First-principles data

NaNbO₃ (Amm2, no. 38) / PBEsol (remark: doubtful) / hole mass (harmonic mean over directions): 1.611 m_e